Computed values

Calculations on Ru<sub>5</sub>RhAl<sub>6</sub> (Cmmm, #65) with DFT-r2SCAN yield a 400–700 nm absorption cross section per volume of a sphere in water in the small-particle limit of 25 μm²/μm³ and a 700–1350 nm absorption cross section per volume of a sphere in water in the small-particle limit of 5.6 μm²/μm³. With DFT-r2SCAN, we obtain for YCu<sub>2</sub>AgP<sub>2</sub> (P-3m1, #164) a 400–700 nm absorption cross section per volume of a sphere in water in the small-particle limit of 12 μm²/μm³ and a 700–1350 nm absorption cross section per volume of a sphere in water in the small-particle limit of 3.3 μm²/μm³. With DFT-r2SCAN, we obtain for Y<sub>2</sub>Ni<sub>3</sub>Ga (P6<sub>3</sub>/mmc, #194) a 400–700 nm absorption cross section per volume of a sphere in water in the small-particle limit of 15 μm²/μm³ and a 700–1350 nm absorption cross section per volume of a sphere in water in the small-particle limit of 4.6 μm²/μm³. With DFT-r2SCAN, we obtain for BaRhInGe (P4/nmm, #129) a 400–700 nm absorption cross section per volume of a sphere in water in the small-particle limit of 24 μm²/μm³ and a 700–1350 nm absorption cross section per volume of a sphere in water in the small-particle limit of 6.0 μm²/μm³. Calculations on SrCa<sub>3</sub>Rh (Pm-3m, #221) with DFT-r2SCAN yield a 400–700 nm absorption cross section per volume of a sphere in water in the small-particle limit of 37 μm²/μm³ and a 700–1350 nm absorption cross section per volume of a sphere in water in the small-particle limit of 8.5 μm²/μm³. Calculations on CrV<sub>2</sub>O<sub>6</sub> (P4<sub>2</sub>/mnm, #136) with r2SCAN+U yield a 400–700 nm absorption cross section per volume of a sphere in water in the small-particle limit of 9.9 μm²/μm³ and a 700–1350 nm absorption cross section per volume of a sphere in water in the small-particle limit of 9.2 μm²/μm³. With DFT-r2SCAN, we obtain for Fe2RuGa (F-43m) a 400–700 nm absorption cross section per volume of a sphere in water in the small-particle limit of 11 μm²/μm³ and a 700–1350 nm absorption cross section per volume of a sphere in water in the small-particle limit of 4.8 μm²/μm³. With DFT-r2SCAN, we obtain for YbCdSn (P-62m, #189) a 400–700 nm absorption cross section per volume of a sphere in water in the small-particle limit of 11 μm²/μm³ and a 700–1350 nm absorption cross section per volume of a sphere in water in the small-particle limit of 3.0 μm²/μm³. Calculations on Cs2Bi3 (Fmmm) with r2SCAN+rVV10 yield a 400–700 nm absorption cross section per volume of a sphere in water in the small-particle limit of 14 μm²/μm³ and a 700–1350 nm absorption cross section per volume of a sphere in water in the small-particle limit of 3.8 μm²/μm³. Calculations on ZrPd<sub>7</sub>Ge<sub>2</sub> (I4/mmm, #139) with DFT-r2SCAN yield a 400–700 nm absorption cross section per volume of a sphere in water in the small-particle limit of 12 μm²/μm³ and a 700–1350 nm absorption cross section per volume of a sphere in water in the small-particle limit of 3.8 μm²/μm³. With DFT-r2SCAN, we obtain for LaPdGe (I4<sub>1</sub>md, #109) a 400–700 nm absorption cross section per volume of a sphere in water in the small-particle limit of 21 μm²/μm³ and a 700–1350 nm absorption cross section per volume of a sphere in water in the small-particle limit of 6.0 μm²/μm³. With DFT-r2SCAN, we obtain for Mg12RuIn6 (R-3) a 400–700 nm absorption cross section per volume of a sphere in water in the small-particle limit of 9.4 μm²/μm³ and a 700–1350 nm absorption cross section per volume of a sphere in water in the small-particle limit of 2.6 μm²/μm³.